DFT results

| formula | space group | case | method | remark | CH4 dissociation barrier starting from the gas-phase molecule at the r2SCAN level [eV] | dissociation barrier of adsorbed CH4 (r2SCAN) [eV] | r²SCAN transition state energy for dissociative chemisorption of CH4 [eV] |
|---|---|---|---|---|---|---|---|
| Sc3Ti2Ge3 | #193 | (0001) surface | r2SCAN | on (0001), next to Ti | 0.44 | 0.80 | 0.44 |